Simulation summary

We ran HSE06 ΔSCF on r2SCAN+rVV10 geometries on an N atom (in C12H34N4Zr; bonded to H, 2 C and Zr; donating an H bond to O) of reacted Zr(NEtMe)4 (turned into C12H34N4Zr (with H2 from the slab, on O)) on amorphous SiO2 with 4.1 OH groups/nm² (coverage 0.69 per nm²) (remark: its lab check passed, but had no case like this; one small patch, and a learned potential made the glass; the surface is metastable, as it has a lower form; other products may be lower) and found that its N 1s BE (vs. E_vac of the adsorbate-free surface, one-point calibration to experiment) is 405.22 eV.

When a surface N atom (bonded to 2 H, and to N of the adsorbate; accepting an H bond from N; 0.7 Å above the adsorbate-free surface's top heavy atom) beside reacted NH (turned into H3N2 (with NH2 from the slab, on Si)) on β-Si3N4 (0001) facet functionalized with NH2 at 6.0/nm² and NH at 6.0/nm² (coverage 0.67 per nm²) is calculated with HSE06 ΔSCF on r2SCAN+rVV10 geometries (remark: its lab check passed, but had no case like this; other products may be lower), the N 1s BE (vs. E_vac of the adsorbate-free surface, one-point calibration to experiment) is 404.04 eV and the ΔEB(N 1s) relative to the substrate line is 3.60 eV.